DFT results

formula; symmetry; case; functional; remark; result
ordered Ge0.25Si0.75O2; Immm; neutral point defect V_Si (site 1 of 2), 48 atoms per supercell; PBEsol; doubtful: the moment doesn't fit the electron count, so bands are partly filled on this k-mesh; "net magnetic moment of the simulation cell (spin only) 3.169 μ_B; maximum site-projected spin moment 0.413 μ_B"
ordered Ge0.5Si2.5N4; Pm; neutral point defect V_N (site 2 of 8), 28 atoms per supercell; PBEsol; -; "net magnetic moment of the simulation cell (spin only) 0.949 μ_B; maximum site-projected spin moment 0.198 μ_B"
ordered Sn0.25Ge0.375Si0.375; P3m1; point defect In_Sn (next to 1 Ge and 3 Si), doped with 25% indium; LDA; doubtful; "net magnetic moment of the simulation cell (spin only) 0.140 μ_B; maximum site-projected spin moment 0.028 μ_B"
ordered SnS1.25Se0.5Te0.25; Cm; neutral point defect V_S (site 4 of 4), 24 atoms per supercell; PBE+D3(BJ); -; "net magnetic moment of the simulation cell (spin only) 0.001 μ_B; maximum site-projected spin moment 0.000 μ_B"
Al3P2As; P1; neutral P vacancy (site 4 of 4), 24-atom cell; PBE; doubtful: the moment doesn't fit the electron count, so bands are partly filled on this k-mesh; "net magnetic moment of the simulation cell (spin only) 0.777 μ_B; maximum site-projected spin moment 0.054 μ_B"
iron vanadate-II; -; point defect Sn_V, 1-in-6 replacement; vdW-DF-cx; not the ground state; "net magnetic moment of the simulation cell (spin only) 27 μ_B; maximum site-projected spin moment 3.950 μ_B"
ordered Sn0.5Ge0.5O2; Cmmm; neutral point defect V_Sn, 24 atoms per supercell; PBEsol; doubtful; "net magnetic moment of the simulation cell (spin only) 3.969 μ_B; maximum site-projected spin moment 0.465 μ_B"
galaxite (manganese aluminate); -; neutral point defect V_Al, 28 atoms per supercell; LDA; doubtful; "net magnetic moment of the simulation cell (spin only) 0.001 μ_B; maximum site-projected spin moment 4.090 μ_B"
wurtzite GaAs; P63mc; Pb substituting for Ga, 1 in 24; PBEsol; doubtful; "net magnetic moment of the simulation cell (spin only) 0.232 μ_B; maximum site-projected spin moment 0.021 μ_B"
h-MgO; P63/mmc; neutral Mg vacancy, 32-atom cell; PBE+D3(BJ); doubtful; net magnetic moment of the simulation cell (spin only) 2 μ_B
InGaAlP3; P3m1; neutral point defect V_P (next to 3 Al and 1 Ga), 36 atoms per supercell; WC; doubtful; "net magnetic moment of the simulation cell (spin only) 0.334 μ_B; maximum site-projected spin moment 0.026 μ_B"
ScZnAlO4; R3m; point defect Li_Zn, -3% biaxial strain in the (0001) plane (indexed on the ordered cell), 1 in 4; AM05; doubtful; "net magnetic moment of the simulation cell (spin only) 0.000 μ_B; maximum site-projected spin moment 0.000 μ_B"